PBEsol predicts that neutral phosphorus on the indium site in InAlP2 [P-4m2, #115] (32-atom cell, from the pure elements) has a formation energy of 2.17 eV.
HSE06 gives the (110) surface of Fr2RbLuF6 [Fm-3m, #225] (10.2 Å film) a surface energy of 0.25 J/m².